| crystal | system | method | remark | Marcus barrier for hole capture in charge state -2 [eV] |
|---|---|---|---|---|
| baddeleyite-type HfO2 | substitutional Cu on the Hf site, total spin moment of 2 μB in the -1 charge state and 1 μB in the -2 charge state, with a metastable structure in the -2 charge state | HISS | the spin is unsure; the host also self-traps holes; such barriers missed their lab check, and real ones can be far lower | 0.19 |